When antifluorite diberyllium carbide is calculated with revPBE, the G (polycrystalline average) is 223 GPa, the Young's modulus (isotropic average) is 484 GPa, the isotropic Poisson's ratio is 0.0869, the c11 is 558 GPa, the c12 is 14.2 GPa and the c13 is 14.2 GPa. As measured, Be2C (Fm-3m) has a Young's modulus of 313.81 GPa (293 K) and a Poisson's ratio of 0.1. We ran DFT (LDA) on tetragonal trizinc diphosphide and found that its cell parameter a is 7.889 angstrom and its lattice parameter c is 11.115 angstrom. In the lab, it shows a = 8.1, c = 11.45 Å (tetragonal).